GeSe0.875Te0.125 (space group Pnma), random alloy
functional: HSE06
computed band gap with spin-orbit coupling: 1.22 eV

(In0.25Sc0.75)2O3 (space group Ia-3, #206), random-alloy phase
functional: HSE06
computed band gap with spin-orbit coupling: 5.09 eV

Ag0.25Cu1.75CdSiS4 (space group Pmn21), random alloy
functional: HSE06
computed band gap with spin-orbit coupling: 2.28 eV
computed gap bowing: 0.24 eV

Hf0.741Zr0.259Se2 (space group P-3m1, #164), random-alloy phase
functional: HSE06
computed band gap with spin-orbit coupling: 0.93 eV
least direct gap at the points calculated: 2.10 eV
computed gap bowing: 0.09 eV